| Compound | Space group | Functional | Valence-band-edge valley splitting calculated with r²SCAN [meV] |
|---|---|---|---|
| BeTe | F-43m | r²SCAN with spin-orbit coupling | 0.000 |
| MgCd3S4 | P-43m | r²SCAN with spin-orbit coupling | 0.000 |
| CuGaTeSe | I212121 | r²SCAN with spin-orbit coupling | 0.000 |
| Be2SnGeAs4 | I-4 | r²SCAN with spin-orbit coupling | 0.000 |